According to MACE-MPA-0 (machine-learned potential), ZrCu2Au in Fm-3m has a heat of formation of -0.27 eV atom⁻¹.
According to DFT (PBEsol), CuCo2Ni3 in C2/m has an atomic volume of 10.5 Å3/atom.
At the DFT (PBE) level, Y2Fe5Ni5 in Amm2 shows a magnetic moment per atom of 1.13 Bohr magnetons per atom.
At the DFT (PBE) level, SnWO5 in Pm shows a directionally averaged hole effective mass (harmonic mean) of 2.117 m_0.